First-principles data

Q: What does AMSET without the carriers' screening of phonons (r2SCAN's bands fitted to HSE06's, with spin-orbit coupling) give for SrSbO2Cl (#63)?
A: The share of polar phonons in the pure crystal's scattering of holes at 600 K is 99 %, the ratio of the best axis's peak power factor with holes at 600 K by AMSET to the worst axis's at that doping is 20.7, the peak power factor with holes at 600 K by AMSET along the best axis is 4.2 μW/(cm K²), the conductivity with 10¹⁹ holes per cm³ at 600 K by AMSET is 1 S/cm and the mobility with 10¹⁹ holes per cm³ at 600 K by AMSET is 1 cm²/(V s).

Q: What does r²SCAN give for BiAl(BO3)2 (C2) (remark: without LO-TO splitting)?
A: The top optical phonon is 1449 cm⁻¹.

Task: estimate the HSE result for Ca6VO8 (#225).
Answer: highest vibration at Γ, without the longitudinal shift, in HSE06 593 cm⁻¹, strength of the strongest infrared line in HSE06 4281 km/mol per formula unit, strength per volume of all the infrared lines in HSE06 55.35 km/mol per Å³, share of the strongest infrared line in the strength of all, in HSE06 37 % and frequency of the strongest infrared line in HSE06 248 cm⁻¹

Q: What does r2SCAN+rVV10, from the Fermi surface give for Ni3Sb2Te2 (Cm)?
A: The mean plasma frequency is 4.31 eV.

Q: What does Boltzmann equation in r2SCAN, with N's mass set to 100 give for Hf2ZrN4 (Cmcm) (temperature: 300, mass of: N, mass: 100.0)?
A: The mean lattice thermal conductivity at 300 K by the Boltzmann equation in r2SCAN, with one element's mass changed is 6.61 W/(m K), the lattice thermal conductivity in its best direction at 300 K by the Boltzmann equation in r2SCAN, with one element's mass changed is 9.66 W/(m K), the lattice thermal conductivity in its worst direction at 300 K by the Boltzmann equation in r2SCAN, with one element's mass changed is 4.11 W/(m K), the ratio of the best direction's lattice thermal conductivity to the worst's at 300 K by the Boltzmann equation in r2SCAN, with one element's mass changed is 2.35, the mean lattice thermal conductivity with one isotope of each element at 300 K by the Boltzmann equation in r2SCAN, with one element's mass changed is 6.64 W/(m K) and the mean width of the phonons, as a share of their frequency, at 300 K by the Boltzmann equation in r2SCAN, with one element's mass changed is 1.48 %.

Task: estimate the HSE result for Ga7AlP8 (F-43m).
Answer: net moment 0.00 μB per atom

Q: What does r2SCAN+rVV10 give for SrCa3Mg4Si8O24 (P2)?
A: The theoretical band gap is 5.91 eV.

Q: What does r²SCAN give for the (023) surface of ZrTi2N4 (#63)?
A: The work function is 5.72 eV.

Q: What does HSE give for Li2Zn3F8 (C2/m)?
A: The theoretical band gap is 6.85 eV.

Q: What does a fit to the RPA's screening (on r2SCAN's bands) give for GaGeO3 (#162)?
A: The inverse range of the screening is 1.38 Å⁻¹.

Task: estimate the r2SCANh result for vaterite-type ErBO3 (#15) (remark: without LO-TO splitting).
Answer: top optical phonon 1238 cm⁻¹

Q: What does r²SCAN give for La3GaO6 (Cmc21)?
A: The electronic permittivity by r2SCAN is 4.03.